First-principles data

anatase TiO2 with 1 Zn for Ti and 2 interstitial H in 16 formula units, lowest arrangement found, stress-free, space group P1 by r2SCAN+rVV10 (remark: not checked against measurements) -> mean bond length of Ti 1.945 Å, shortest bond of Ti 1.802 Å, effective coordination number of Ti 5.9, largest displacement of Ti from its ideal site 0.13 Å, mean bond length of Zn 2.031 Å, shortest bond of Zn 1.945 Å
a (101) superlattice of rutile TiO2 and GeO2, 1 and 3 cation planes in turn, stress-free, space group P21/c by r2SCAN+rVV10 (remark: not checked against measurements) -> mean bond length of Ti 1.946 Å, shortest bond of Ti 1.932 Å, effective coordination number of Ti 6, largest displacement of Ti from its ideal site 0.00 Å, mean bond length of Ge 1.892 Å, shortest bond of Ge 1.874 Å